r2SCAN+rVV10//rev-vdW-DF2 run on EtCpH/Ir(111), EtCpH: 1-ethylcyclopentadiene (remark: the same calculation in rev-vdW-DF2 missed its lab check) finished: adsorption energy E_ads (negative = bound) = -3.00 eV, formation energy with CH4(g) and H2(g) as reference states = 5.03 eV
optB88-vdW//rev-vdW-DF2 run on reaction Al(C2H5)3* → Al(C2H5)2* + C2H5* on Al-terminated θ-CuAl2(001) precovered with 2.2 dmap per nm², 1.83 nm² cell, dmap: 1-dimethylamino-2-propoxide (remark: the same calculation in rev-vdW-DF2 missed its lab check on clean surfaces' barriers; the surface itself rearranges; it may split as it lands; the layer rearranges into a higher form than its reference, and a lower one may exist) finished: forward barrier E_a,fwd, referenced to the adsorbed reactant = 0.91 eV